Formula & Symmetry & System & Functional & Remark & Defect–defect interaction energy (negative if attractive) [eV] \\
\hline
Ti$_{8}$Al$_{7}$Ge & Immm & closely spaced dopants & DFT (LDA) & doubtful: it includes the strain energy of another functional's geometry & 0.059 \\